When disodium telluride in Fm-3m, cubic is calculated with GGA-PBE, the shear modulus μ is 11.2 GPa and the E-modulus is 28 GPa.
When Lu<sub>3</sub>H<sub>3</sub>Te<sub>2</sub>Se in P3m1, trigonal is calculated with vdW-DF-cx, the net magnetic moment μ is 0.00 μB per atom.
We ran r²SCAN on Y<sub>2</sub>Pt<sub>3</sub>Si<sub>5</sub> in Ibam, orthorhombic and found that its mass per unit volume is 8.84 g/cm^3, its formation energy with respect to competing phases is -18 meV/atom, its E<sub>coh</sub> per atom is 5.89 eV per atom and its DOS(E<sub>F</sub>) is 0.23 per eV per atom.
In the lab, In0.8Ga0.2P (alloy, F-43m) shows a band gap of 1.54 eV (single crystal, 300 K, direct, absorption). We ran HSE on ordered In<sub>0.8</sub>Ga<sub>0.2</sub>P in C2, monoclinic and found that its calculated band gap is 1.54 eV.
When CsZnSb<sub>2</sub> in I4/mmm, tetragonal is calculated with r²SCAN+rVV10, the mass per unit volume is 5.44 g/cm^3, the formation energy with respect to competing phases is 41 meV/atom, the E<sub>coh</sub> per atom is 2.35 eV per atom and the DOS(E<sub>F</sub>) is 0.30 per eV per atom.
When LuCu5S4 in P2/m is calculated with r²SCAN, the ΔH<sub>f</sub> is -0.72 eV per atom.
When Ac<sub>2</sub>NiTcO<sub>6</sub> in P4/mmm, tetragonal (j: 0.93, double counting: following, kelvin: 600) is calculated with PBEsol+DMFT at 600 K with J = 0.93 eV and no U on the anions, paramagnetic, the DMFT gap in the paramagnetic phase is 0.3 eV, the largest screened local moment along one axis from paramagnetic DMFT is 2.5 μ_B and the largest equal-time local moment along one axis in DMFT is 2.75 μ_B.
We ran r²SCAN on Ba<sub>2</sub>PaTiO<sub>6</sub> in Fm-3m, cubic and found that its maximum on-site magnetic moment is 0.59 μ_B and its saturation magnetization is 0.00 T.